{"compound": "CuHfZr", "space_group": "P4/nmm", "method": "Eliashberg theory (on r²SCAN's linear response, with PBEsol's spin-orbit correction)", "Sommerfeld coefficient γ (r2SCAN, SOC-corrected where applicable) [mJ/(mol K²)]": 4.55, "superconducting transition temperature from anisotropic Eliashberg theory in r2SCAN, including any correction for spin-orbit coupling [K]": 0.0, "EPC constant λ (r2SCAN, SOC-corrected where applicable)": 0.34, "r2SCAN-based isotropic Migdal–Eliashberg critical temperature corrected for spin-orbit interaction where applicable [K]": 0.0, "product λ⟨ω²⟩ of EPC constant and mean square phonon frequency [meV²]": 75, "ω_log (r2SCAN, with any SOC correction) [meV]": 11.9}